First-principles data

formula; symmetry; case; theory; result
Nb5Mo4Pd; P4/mmm; wavelength: 633, thickness: 10; r2SCAN, from the optical spectrum; free-carrier plasma frequency ωp 4.78 eV
CsCuCdS2; I-4m2; -; HSE06 hybrid DFT; calculated lowest direct bandgap 2.40 eV
Al3NbO6; R3m; -; r2SCAN meta-GGA; net magnetic moment μ 0.00 μ_B/atom
Os2VGa; I4/mmm; -; r2SCAN meta-GGA; ΔEf -0.30 eV/atom
La2MgGeO6; R-3; -; a calculation of effective masses (r2SCAN on HSE06's structure, without spin-orbit coupling); "avg. mh* 1.88 m0; DOS effective mass of electrons mde 3.52 m0; electron effective mass in the lightest direction 2.10 m0; m*e along the heaviest axis 2.32 m0; vertical energy gap from the conduction band edge to the next band up 0.00 eV; hole DOS mass 8.93 m0"
cadmium carbodiimide (CdCN2); R-3m; -; r2SCAN meta-GGA; "ω_max(Γ) without LO-TO splitting 2041 1/cm; Raman shift of the strongest line from 120 to 400 cm⁻¹ 214 1/cm; scattering efficiency S of the strongest band at Raman shifts from 120 to 400 cm⁻¹ 775.1 10⁻⁹ per cm and steradian; total Raman dS/dΩ (non-LO modes, 120–400 cm⁻¹) 775.1 10⁻⁹ per cm and steradian; integrated intensity of the strongest Raman peak between 120 and 400 cm⁻¹ relative to the whole spectrum 68 %"
Rb2AlBO4; F-43m; -; r2SCAN meta-GGA; calculated bandgap energy 5.58 eV
Lu2SbCl2; P-3m1; -; r2SCAN+rVV10, for the best-conducting or the mean polarisation; "photon energy at which the interband ε2 reaches 1 for the best-conducting or the mean polarization 1.17 eV; lowest plasmon energy (best-conducting or mean polarization) 13.90 eV"